DFT results

LaYGa2 (Amm2) by DFT-PBEsol → density of states within about 0.2 eV of the Fermi energy 0.807 states/eV per atom, mean Fermi velocity ⟨vF⟩ 2.381 10⁵ m/s, shear modulus (VRH average) 30.52 GPa, Young's modulus (Voigt–Reuss–Hill average) 78.18 GPa, ħω_p (directional average) 2.461 eV, ρ × λ (directional average) 25.20 10⁻¹⁶ Ω m²
CaGa3Al (I4mm) by OFR2 → density of states within about 0.2 eV of the Fermi energy 0.183 states/eV per atom
InAl3N2As2 (P3m1), +1.2% shear strain between [1-100] and [11-20] by DFT-r2SCAN → density of states within about 0.2 eV of the Fermi energy 0.054 states/eV per atom, strain energy per atom 0.269 meV per atom, shear stress component 0.435 GPa
Y3TaN4 (Cmmm), on the lattice of Sc3TaN4 by optB88-vdW → density of states within about 0.2 eV of the Fermi energy 0.193 states/eV per atom
Hf2CN (Pnnm) by LDA (VWN) → density of states within about 0.2 eV of the Fermi energy 0.324 states/eV per atom
NiCuAl (Imma) by DFT-PBEsol → density of states within about 0.2 eV of the Fermi energy 0.483 states/eV per atom, shear modulus (VRH average) 69.80 GPa, Young's modulus (Voigt–Reuss–Hill average) 181.2 GPa, Voigt-Reuss-Hill Poisson ratio ν_VRH 0.298, vL (polycrystal) 6.014 km/s, polycrystalline transverse sound velocity 3.227 km/s
TaMoN2 (Cmc2_1), on the lattice of TaNbN2 by DFT (LDA) → density of states within about 0.2 eV of the Fermi energy 0.452 states/eV per atom
CdPdAu6 (I4/mmm), at 6 GPa by DFT-PBEsol → density of states within about 0.2 eV of the Fermi energy 0.299 states/eV per atom
Ta2Cu2Si2AsP (P4mm) by HISS+SOC → density of states within about 0.2 eV of the Fermi energy 0.248 states/eV per atom
Sn2PtTe6 (P-3m1) by SCAN+rVV10 (remark: doubtful) → density of states within about 0.2 eV of the Fermi energy 0.446 states/eV per atom
NaTiSe2 (I-4m2) by DFT-PBEsol → density of states within about 0.2 eV of the Fermi energy 0.568 states/eV per atom, mean Fermi velocity ⟨vF⟩ 2.013 10⁵ m/s, spin polarisation near the Fermi level 61.78 %, shear modulus (VRH average) 7.33 GPa, Young's modulus (Voigt–Reuss–Hill average) 20.57 GPa, single-crystal elastic constant C11 59.38 GPa
Zn2YSnN (P4/mmm) by DFT-HSE06 → density of states within about 0.2 eV of the Fermi energy 0.091 states/eV per atom